DFT results

A neutral vacant zinc site in ZnSb<sub>2</sub>O<sub>4</sub> (space group P4<sub>2</sub>/mbc) (Zn-rich) was studied in r2SCAN meta-GGA (remark: ends as Sb on Zn's site beside a vacancy of Sb), where its ΔM<sub>tot</sub> equals 0.0 μ_B. A neutral vacant lanthanum site in LaNi<sub>5</sub>Sn (space group P6<sub>3</sub>/mmc) (site 2c at 1/3 2/3 0.25, La-rich) was studied in r2SCAN meta-GGA (remark: ends as Ni on La's site, 4.9 Å from a vacancy of Ni), where its ΔM<sub>tot</sub> equals 2.8 μ_B. Within r2SCAN meta-GGA, a neutral vacant scandium site in Sc<sub>4</sub>Ru<sub>7</sub>Ge<sub>6</sub> (space group Im-3m) (Sc-rich) (remark: ends as Ru on Sc's site, 5.0 Å from a vacancy of Ru) is found to have a ΔM<sub>tot</sub> of 0.0 μ_B. A neutral vacant indium site in chalcopyrite InGaP<sub>2</sub> (space group I-42d) (In-rich) was studied in r2SCAN meta-GGA (remark: ends as P on In's site beside a vacancy of P), where its ΔM<sub>tot</sub> equals 1 μ_B. A neutral Nb vacancy in Nb5Ru4Si4 (space group I4/m) (site 2a at 0 0 0, Nb-rich) was studied in r2SCAN meta-GGA (remark: ends as Ru on Nb's site, 4.6 Å from a vacancy of Ru), where its ΔM<sub>tot</sub> equals 0.0 μ_B. Within r2SCAN meta-GGA, a neutral vacant cadmium site in BeCdSn<sub>2</sub>P<sub>4</sub> (space group I-4) (Cd-rich) (remark: ends as Be on Cd's site beside a vacancy of Be) is found to have a ΔM<sub>tot</sub> of 0.0 μ_B. Within r2SCAN meta-GGA, a neutral vacant yttrium site in Y<sub>4</sub>ScRu<sub>5</sub> (space group P4/mmm) (site 2g at 0 0 0.19, Y-rich) (remark: ends as Ru on Y's site beside a vacancy of Ru) is found to have a ΔM<sub>tot</sub> of 0.0 μ_B. Within r2SCAN meta-GGA, a neutral vacant lanthanum site in CaCu5-type LaNi<sub>5</sub> (space group P6/mmm) (La-rich) (remark: ends as Ni on La's site, 4.9 Å from a vacancy of Ni) is found to have a ΔM<sub>tot</sub> of 3.5 μ_B.